{"compound": "B3-type Al0.75Sc0.25N with cation-site occupancies of 4.17% Mg and 4.17% Zr", "system": "fully relaxed Al32Sc12Zr2Mg2N48 supercell, one special quasi-random structure", "method": "HSE06 on r²SCAN+rVV10 geometries", "remark": "not checked against measurements", "VBM relative to wurtzite, aligned at the anions [eV]": 0.09, "ΔE_c relative to wurtzite (anion-aligned) [eV]": -0.41}
{"compound": "gas-phase abstraction reaction of Sn(CH3)4 with CF3 to give Sn(CH2)(CH3)3 and CHF3", "method": "ωB97M-V//ωB97X-D3(BJ)", "enthalpy of reaction at 298 K [kJ mol⁻¹]": -15.4, "Gibbs free energy of reaction at 100 °C and 1 bar [kJ mol⁻¹]": -26.2, "Gibbs free energy of reaction at 200 °C and 1 bar [kJ mol⁻¹]": -29.0, "Gibbs free energy of reaction at 300 °C and 1 bar [kJ mol⁻¹]": -31.8, "Gibbs free energy of reaction at 400 °C and 1 bar [kJ mol⁻¹]": -34.7}
{"compound": "GaF3(01-12) at its fivefold site", "system": "reaction GaH2* + F* → Ga vacancy + GaH2F(g) at a top Ga atom (originally bonded to 5 F), 2.01 nm² cell", "method": "rev-vdW-DF2//r²SCAN+rVV10", "remark": "not checked against measurements; a state may be metastable", "E_des(etch product) [eV]": 2.39}
{"compound": "gas-phase oxidative addition Ru(cymene) + Si2H6 → Ru(cymene)(SiH3)2", "system": "cymene: p-cymene", "method": "ωB97X-D3(BJ)", "length of the reacting Si–Si bond in the second reactant [angstrom]": 2.33, "Mayer bond order of the reactive silicon–silicon bond in reactant 2": 0.95, "q_Hirshfeld(Si) at the reaction site in reactant 2 [e]": 0.2}
{"compound": "substitutional Zn on an Hf site near the amorphous HfO2/amorphous In3GaZn2O8 interface", "system": "2.0 Å from interface 1 in a-HfO2, coordinated by 8 O", "method": "TASK", "remark": "one site in one model; a metastable level in HSE06; includes a wider rearrangement of the stack; not converged with the cell's size; the same calculation in HSE06 missed its lab check", "trap energy E_T − E_V for the -1/-2 transition, with respect to the a-In3GaZn2O8 valence band [eV]": 0.27}
{"compound": "hexagonal lanthana", "space_group": "P-3m1, trigonal", "system": "Al substitutional on La next to an Y substitutional on La (AlLa–YLa), charge +1, spin 1/2, about C1 symmetry, nucleus: La with 7 O at 2.33 to 3.17 Å, 3.17 Å from the atom with the most spin", "method": "r²SCAN on HSE06 geometries", "remark": "a lower, rearranged state exists; the isotropic part lacks core polarization", "isotropic hyperfine constant a_iso of ¹³⁹La [MHz]": -9.12, "anisotropic HF constant b of ¹³⁹La (defined by A∥ = a + 2b) [MHz]": 2.08}
{"compound": "β-ZrF4(100) with one added ZrF4 unit", "system": "reaction Zr* + 4 F* + 3 Htfac(g) → ZrF(tfac)3(g) + 3 HF(g) (tfac = trifluoroacetylacetonate) at the added Zr atom (originally bonded to 6 F), 1.54 nm² surface cell", "method": "RPBE//r²SCAN+rVV10", "remark": "r2SCAN+rVV10 missed its lab check on which materials etch", "overall reaction energy per removed atom [eV]": 0.82}
{"compound": "amorphous Al2O3 on amorphous SiO2", "system": "O atom (bonded to 3 Al at 1.76 to 1.92 Å; 2.5 Å from the defect's centre; 3.7 Å into the amorphous Al2O3 from the other interface) at interstitial H (charge -1; 5.4 Å into the amorphous Al2O3 from the interface) in a stack", "method": "r²SCAN ΔSCF on HSE06 geometries", "remark": "atoms' shifts narrowly missed their lab check; one small model of the interface; includes a wider rearrangement of the stack; atoms move off their sites", "O 1s BE shift vs. the same atom without the defect [eV]": -1.39}